- Mg4CoCu3 (P4/mmm): PBEsol+SOC near-Fermi-level density of states (DOS, window half-width ≈ 0.4 eV) 0.485 states/eV per atom, largest local spin magnetic moment μ_spin 0.913 Bohr magnetons, magnitude of the largest atomic orbital magnetic moment 0.087 Bohr magnetons
- Pd4Ag2ZnHg (Pmma), 2 + 2 superlattice: HSE12s near-Fermi-level density of states (DOS, window half-width ≈ 0.4 eV) 0.207 states/eV per atom
- rutile vanadium dioxide: TASK near-Fermi-level density of states (DOS, window half-width ≈ 0.4 eV) 0.476 states/eV per atom, spin polarization around the Fermi energy 100 %, largest local spin magnetic moment μ_spin 1.236 Bohr magnetons
- Fe3CuSb4Te4 (Pm): HSE06 (remark: not the ground state) near-Fermi-level density of states (DOS, window half-width ≈ 0.4 eV) 0.071 states/eV per atom, spin polarization around the Fermi energy -30.33 %, largest local spin magnetic moment μ_spin 2.952 Bohr magnetons
- CoPtCu (C2/m): BEEF-vdW near-Fermi-level density of states (DOS, window half-width ≈ 0.4 eV) 1.018 states/eV per atom, spin polarization around the Fermi energy -64.61 %, largest local spin magnetic moment μ_spin 1.752 Bohr magnetons
- Ca2HfTiSb4 (P2/m), 1 + 1 superlattice: WC near-Fermi-level density of states (DOS, window half-width ≈ 0.4 eV) 0.418 states/eV per atom
- ZrSeTe (P-3m1): rev-vdW-DF2 near-Fermi-level density of states (DOS, window half-width ≈ 0.4 eV) 0.290 states/eV per atom
- Sc2GeS (R-3m): SCAN+rVV10 near-Fermi-level density of states (DOS, window half-width ≈ 0.4 eV) 0.321 states/eV per atom
- SrNiSn (C2/m): LDA near-Fermi-level density of states (DOS, window half-width ≈ 0.4 eV) 0.552 states/eV per atom
- Pd5Pt5Ru2 (Pmmm), 1 + 1 superlattice: GAM near-Fermi-level density of states (DOS, window half-width ≈ 0.4 eV) 1.661 states/eV per atom
- Ta3Pt (Pm-3n): r2SCAN near-Fermi-level density of states (DOS, window half-width ≈ 0.4 eV) 0.941 states/eV per atom
- LaCoGe2Si (I4mm): r2SCAN near-Fermi-level density of states (DOS, window half-width ≈ 0.4 eV) 0.359 states/eV per atom